Calculated properties

According to RPBE//rev-vdW-DF2, CHNC* on Mo(111) (remark: the same calculation in rev-vdW-DF2 missed its lab check) has a ΔE_form with CH₄, NH₃ and H₂ gases as the energy reference of 3.15 eV.

At the CCSD(T)//ωB97X-D3(BJ) level, the dissociative attachment process e + CH₂FCN → H + CHFCN⁻ in the gas phase (parent molecule: fluoroacetonitrile) (remark: not checked against measurements) shows a 0 K thermochemical limit for the reaction of 2.39 eV.

According to HSE, H_i near the a-HfO₂/a-InGaZnO₄ interface (amorphous HfO₂ layer, 0.3 Å away from interface 1, bonded to 1 oxygen when the charge is +1, and to 1 indium and 1 zinc when it is -1) (remark: one site in one model; a metastable level; its depth differs with its charge; this method missed its lab check) has a (0/-1) charge transition level above the VBM of amorphous InGaZnO₄ of 1.07 eV, a thermodynamic transition level (0/-1), energy below the conduction band minimum of amorphous InGaZnO₄ of 1.56 eV, a (0/-1) charge transition level above the VBM of amorphous HfO₂ of 0.80 eV and a thermodynamic transition level (0/-1), energy below the conduction band minimum of amorphous HfO₂ of 4.76 eV.

At the r²SCAN level, a substitutional manganese impurity at the gallium site (Mn_Ga) in beta-Ga₂O₃ (Ga site type: 6 × O at mean 2.00 Å, spin polarization 4 μB at q = 0 and 5 μB at q = -1) (remark: such energies were too low in their lab check) shows a vertical electron photoionization energy of the defect in charge state -1 of 1.38 eV.

At the HSE06 (partly with r2SCAN force constants) + T-matrix and Boltzmann transport level, P on O's site in wurtzite BeO [P63mc] (neutral, 1 unpaired electron, 1e20 defects/cm³) (remark: the same calculation in r2SCAN missed its lab check; leaves out scattering by the defect's spin or reorientation; the change in the bonds probably reaches beyond the atoms calculated; from a small supercell, whose images affect the defect strongly) shows a lattice thermal conductivity perpendicular to the c axis at 300 K of 144 W m⁻¹ K⁻¹ and a phonon thermal conductivity parallel to the c-axis at T = 300 K of 161 W m⁻¹ K⁻¹.

According to r²SCAN, a substitutional magnesium impurity at the silicon site (Mg_Si) in zinc-blende SiC has a dNN(Mg–C) at q = -1 of 2.06 angstrom and a Δr(Mg) from the lattice site, q = -1 of 0.03 angstrom.

At the LAK on r2SCAN geometries level, an O atom (bonded to 2 In, 1 Ga and 1 Zn; 2.59 Å from the defect) at an O vacancy holding one H (charge -1; as H on metal; the missing O was bonded to 2 In and 1 Zn; nearest metals In at 2.0 Å, Zn at 2.3 Å, In at 2.5 Å, Ga at 2.8 Å and Ga at 3.4 Å) in amorphous In-Ga-Zn oxide (In:Ga:Zn = 3:2:1) (remark: such values missed their lab check; a learned potential made the glass; it may ionize in a larger cell; metals trap two of the electrons, and in HSE06 such forms are almost never as stable as charge +1) shows a C_Q (e²qQ/h) of ¹⁷O of -3.30 MHz.

At the RPBE//rev-vdW-DF2 level, the reaction Ir(MeCp)(chd)(g) → Ir(s) + 33/4 C(s) + 15/4 CH4(g) (chd: 1,3-cyclohexadiene) (remark: this method missed its lab check, putting depositions too far uphill) shows an electronic energy change of the reaction, ΔE of -4.45 eV, a Gibbs free energy of reaction at 200 °C and 1 bar partial pressure of each gas of -6.23 eV, a Gibbs free energy of reaction at 300 °C and 1 bar partial pressure of each gas of -6.56 eV and a Gibbs free energy of reaction at 400 °C and 1 bar partial pressure of each gas of -6.87 eV.

According to r2SCAN on r2SCAN+rVV10 geometries, a Si atom (in C2H9N2Si; bonded to H and 2 N, and to N of the surface) of the adsorbed product of the step N-SiH(NMe2)2* + NH3 → N-SiH(NH2)(NMe2)* + HNMe2 (earlier: SiH(NMe2)3 binds at N-H and loses NMe2 as HNMe2) on β-Si3N4(0001) with 6.0 NH2 and 6.0 NH per nm² (coverage 0.67 per nm²) (remark: the product may have lower forms) has a ground-state Bader charge of Si of 2.99 e, an atoms-in-molecules (AIM) charge on Si with the core vacancy present and its charge counted of 2.79 e and a number of electrons gained by the adsorbate on core-hole formation from Bader analysis, which overestimates the charge transfer of 0.31.

According to PBE0-D3(BJ)//ωB97X-D3(BJ), the reactant complex (RC) for TaF₅ + CH₃CH(CH₃)OH → Ta(CH₃CH(CH₃)O)F₄ + HF (protolysis, gas phase) (singlet state) (remark: not checked against measurements) has an enthalpy relative to the separated reactants at 298 K of -107.5 kJ mol⁻¹.

At the B2GP-PLYP-D3(BJ)//ωB97X-D3(BJ) level, the gas-phase EI fragmentation pathway InF₂I + e⁻ → InFI + F⁺ + 2e⁻ (remark: not checked against measurements) shows a 0 K thermochemical limit for the reaction of 21.71 eV.

At the CCSD(T)//ωB97X-D3(BJ) level, the gas-phase dissociative ionization e⁻ + BH3(NHMe2) → BH3⁺ + HNMe2 + 2 e⁻ (remark: not checked against measurements) shows a 0 K thermochemical limit for the reaction of 13.51 eV.

At the r2SCAN + T-matrix level, a substitutional arsenic impurity at the zinc site (As_Zn) in ZnO (net charge +3 e) (remark: not checked against measurements; the defect's scattering is probably a little low; a weak resonance can come from the cell's size) shows a frequency of resonant phonon scattering of 5.5 THz.

At the optB88-vdW//rev-vdW-DF2 level, Al(CH₃)₃* dissociation to Al(CH₃)₂* and CH₃* on Al–Sc-terminated Al₃Sc(111) with an adlayer of 16.4 Al atoms nm⁻² (A = 1.16 nm²) (remark: the same calculation in rev-vdW-DF2 missed its lab check on clean surfaces' barriers; the surface itself rearranges; only an estimate, as no saddle converged; the top lies below the separated reactants or products) shows a transition-state energy relative to the gas-phase reactant of -1.24 eV and a transition-state energy relative to that on the clean surface, both referenced to the gas phase of -0.38 eV.

According to scalar-relativistic r2SCAN, an isolated pair of neutral Ar and Cu atoms (lowest electronic state found) has a HOMO level at 1.1 Å separation of -3.80 eV, a HOMO level at 1.2 Å separation of -3.82 eV, a HOMO level at 1.3 Å separation of -3.82 eV, a HOMO level at 1.4 Å separation of -3.81 eV, a HOMO level at 1.5 Å separation of -3.81 eV and a HOMO level at 1.6 Å separation of -3.84 eV.

According to PBE0-D3(BJ)//ωB97X-D3(BJ), the gas-phase dissociative ionization e⁻ + Ir(dmae) → Ir + dmae⁺ (rearranged) + 2 e⁻ (dmae: 2-dimethylaminoethoxo) (remark: not checked against measurements) has a 0 K thermochemical limit for the reaction of 8.18 eV.